Calculated properties

| compound | symmetry | system | theory | remark | result |
|---|---|---|---|---|---|
| Zr3As2 | Pnma | (001) surface, 10.1 Å film | DFT (LDA) | - | DOS near EF (about ±0.2 eV) 0.819 states/eV per atom |
| (001)-oriented RhLaSi surface | P213, No. 198 | 12.7 Å thick | DFT (LDA) | doubtful: it includes the strain energy of another functional's geometry | E_surf 1.59 J/m² |